Computed values

Calculations on ordered Si$_{0.875}$Ge$_{0.125}$ (P-43m) with LDA yield a calculated electronic band gap of 0.35 eV.